Calculated properties

- ThCaCsF7 (Amm2, No. 38): an estimate of Eu²⁺'s light (r2SCAN+U ΔSCF and a learned potential's force constants) estimated ΔE_Stokes(Eu²⁺) 0.44 eV, estimated FWHM of the Eu²⁺ emission band at 300 K 276 meV
- cubic double perovskite barium yttrium tantalate: an estimate of Eu²⁺'s light (r2SCAN+U ΔSCF and a learned potential's force constants) estimated ΔE_Stokes(Eu²⁺) 0.33 eV, estimated FWHM of the Eu²⁺ emission band at 300 K 237 meV